Calculated properties

(100) Ba1 Pd1 Rh1 Sb2 surface in P4/nmm, #129, 7.0 Å film; optB88-vdW; computed band gap: 0.0 eV